reaction NH<sub>2</sub>* + O* → NH* + OH* on the Al/Ni-terminated NiAl(110) surface / r²SCAN+rVV10//rev-vdW-DF2 (remark: not checked against measurements) / reaction energy (each species adsorbed separately): 0.13 eV